Simulation summary

formula & case & method & remark & result \\
\hline
formation of surface-bound Al(CH3CH(CH2)CH3) and CH3CH(CH2)CH3 fragments from adsorbed Al(CH3CH(CH2)CH3)2 on the (110) face of RuAl terminated by aluminum and ruthenium & - & r2SCAN+rVV10//rev-vdW-DF2 & the same calculation in rev-vdW-DF2 missed its lab check; the slab's lower magnetic state isn't used & activation barrier from the adsorbed reactant 0.17 eV \\
the reaction Ir(hfac)(CO)2* → Ir(CF3C(O)CC(CF3)O)(CO)2* + H* on Ir(111) precovered with 6.2 CH3 per nm² & 1.61 nm² cell, hfac: hexafluoroacetylacetonate & RPBE//rev-vdW-DF2 & the barrier may be too high, as the path starts above the reactants' lowest state; the reactant is unbound in this method, so this means little & activation barrier from the adsorbed reactant 3.86 eV \\
reaction Ru(hfac)2(CO)2* → Ru(CF3C(O)CC(CF3)O)(hfac)(CO)2* + H* on Ru(0001) precovered with 5.0 O per nm² & 1.59 nm² cell, hfac: hexafluoroacetylacetonate & RPBE//rev-vdW-DF2 & the barrier may be too high, as the path starts above the reactants' lowest state; the reactant is unbound in this method, so this means little & activation barrier from the adsorbed reactant 2.39 eV \\
the reaction Al(CH3CH(CH2)CH3)(N(CH3)2)* → Al(N(CH3)2)* + CH3CH(CH2)CH3* on Al-terminated D023-ZrAl3(110) & - & RPBE//rev-vdW-DF2 & - & activation barrier from the adsorbed reactant 0.86 eV \\
HCHO* → CH2* + O* on EtCp-precovered Mo(110) (2.3 EtCp/nm²) & 1.75 nm² cell & rev-vdW-DF2 & this method missed its lab check on clean surfaces' barriers & activation barrier from the adsorbed reactant 0.48 eV; reverse activation barrier from the separately adsorbed products 1.98 eV \\
the reaction HCHO* → HCO* + H* on Si/Ti-terminated C54-TiSi2(131) (axes a < b < c) & - & r2SCAN+rVV10//rev-vdW-DF2 & the same calculation in rev-vdW-DF2 missed its lab check & activation barrier from the adsorbed reactant 0.83 eV; energy of the transition state relative to the gas-phase reactant -1.64 eV \\
the reaction SiI3N(CH3)2* → SiI2N(CH3)2* + I* on Mo/Si-terminated tetragonal MoSi2(110) & - & rev-vdW-DF2 & this method missed its lab check; only an estimate, as no saddle converged; further bonds break past the saddle & activation barrier from the adsorbed reactant 0.11 eV; energy of the transition state relative to the gas-phase reactant -2.77 eV \\
reaction Rh(MeCp)(chd)* → Rh(MeCp)* + chd* on Rh(111) precovered with 10.2 H per nm² & 1.57 nm² cell, chd: 1,3-cyclohexadiene & rev-vdW-DF2 & this method missed its lab check on clean surfaces' barriers; the saddle is mainly another motion than the bond's breaking & activation barrier from the adsorbed reactant 1.40 eV \\
Cl loss from adsorbed cyclo[C(CH3)(SiCl2)CHCHCHCH] to give adsorbed cyclo[C(CH3)(SiCl)CHCHCHCH] and adsorbed Cl on Sc/Si-terminated ScSi(010) (axes ordered c < a < b) & - & optB88-vdW//rev-vdW-DF2 & the same calculation in rev-vdW-DF2 missed its lab check; the saddle is mainly another motion than the bond's breaking; further bonds break past the saddle; the top lies below the separated reactants or products & activation barrier from the adsorbed reactant 0.04 eV \\
Co(CH2CHCH2)(CO)3* → Co(CO)3* + CH2CHCH2* on Si-terminated CoSi2(111) with 16.1 preadsorbed Si atoms/nm² & 1.49 nm² cell & r2SCAN+rVV10//rev-vdW-DF2 & the same calculation in rev-vdW-DF2 missed its lab check on clean surfaces' barriers & activation barrier from the adsorbed reactant 1.36 eV; energy of the transition state relative to the gas-phase reactant 0.14 eV \\
reaction Co(iPr-amd)2* → Co(CH3CH(CH2)NC(CH3)NCH(CH3)CH3)(iPr-amd)* + H* on Co/Si-terminated CoSi(100) precovered with 0.6 iPr-amd per nm² & 1.56 nm² cell, iPr-amd: N,N'-diisopropylacetamidinate & rev-vdW-DF2 & this method missed its lab check on clean surfaces' barriers; an adsorbed state may be short-lived; the barrier may be far too high, as the path may not begin at the reactant's lowest pose & activation barrier from the adsorbed reactant 1.42 eV \\
step Al(CH3)Cl2* → AlCl2* + CH3* on the θ phase of CuAl2, (101) facet, Al/Cu-terminated & - & optB88-vdW//rev-vdW-DF2 & the same calculation in rev-vdW-DF2 missed its lab check & activation barrier from the adsorbed reactant 0.56 eV; energy of the transition state relative to the gas-phase reactant -0.88 eV \\
fragmentation of adsorbed Al(C2H5)Cl into AlCl and C2H5 adspecies on Al-terminated NiAl(100) & - & rev-vdW-DF2 & this method missed its lab check & activation barrier from the adsorbed reactant 0.37 eV \\
reaction TiCp2* → Ti(Cp)* + (Cp)* on Si/Ti-terminated Ti5Si3(0001) & - & rev-vdW-DF2 & this method missed its lab check; the program warned about an electronic state & activation barrier from the adsorbed reactant 0.63 eV \\
reaction MoH2Cp2* → MoH2(Cp)* + (Cp)* on Si-terminated Mo5Si3(110) & - & optB88-vdW//rev-vdW-DF2 & the same calculation in rev-vdW-DF2 missed its lab check; the saddle has no imaginary mode on a rigid slab; DFT didn't follow the whole path & activation barrier from the adsorbed reactant 0.30 eV; energy of the transition state relative to the gas-phase reactant -1.34 eV \\
reaction Al(C2H5)2(acac)* → Al(C2H5)(acac)* + C2H5* on Al/Cu-terminated η2-CuAl(001) (axes b < c < a) & acac: acetylacetonate & optB88-vdW//rev-vdW-DF2 & the same calculation in rev-vdW-DF2 missed its lab check; the saddle has no imaginary mode on a rigid slab & activation barrier from the adsorbed reactant 0.60 eV; energy of the transition state relative to the gas-phase reactant -1.91 eV \\